First-principles data

Compound & Space group & System & Theory & Result \\
\hline
In4Al2P3Sb2As & Cm, no. 8 & - & SCAN & computed energy band gap 0.49 eV \\
Lu-Ag-Tl compound Lu2AgTl & Fm-3m, no. 225 & at 3 GPa & r2SCAN & mean density of states in a window of roughly ±0.2 eV centred on EF 0.519 states/eV per atom; ⟨vF⟩ 3.963 10⁵ m/s \\